Calculated properties

Bi2Ge3S3Te3 [R3m] by LDA => mean density of states in a window of roughly ±0.4 eV centred on E$_F$ 0.270 states/eV per atom